Simulation summary

Compound	Case	Theory	Remark	Core-level C 1s binding energy (from the vacuum level of the adsorbate-free surface, calibrated to one measured line) [eV]
(101) surface of α-cristobalite SiO₂ with a single-silanol density of 4.9 nm⁻²	C atom (in C3H7Cl2HfO; bonded to H, O and 2 C) of the adsorbed product of the step O-HfCl3* + iPrOH → O-HfCl2(OiPr)* + HCl (earlier: HfCl4 binds at O-H and loses Cl as HCl), areal coverage of 0.61 per square nanometer	r2SCAN ΔSCF on r2SCAN+rVV10 geometries	its lab check passed, but had no case like this; the product may have lower forms	291.96